DFT results

A surface Hf atom (bonded to 6 O, and to Cl of the adsorbate; 1.1 Å below the adsorbate-free surface's top heavy atom) beside the adsorbed product of the step O-H* + Si2Cl6 → O-Si(SiCl3)Cl2* + HCl (SiCl3 = trichlorosilyl) on OH-terminated m-HfO$_2$(001) (7.6 bridging OH nm⁻²) (coverage 0.95 per nm²) was studied in r2SCAN on r2SCAN+rVV10 geometries (remark: the product may have lower forms), where its Bader charge on Hf in the ground state equals 2.62 e and its q$_{Bader}$(Hf) with the core hole (hole charge included) equals 2.76 e.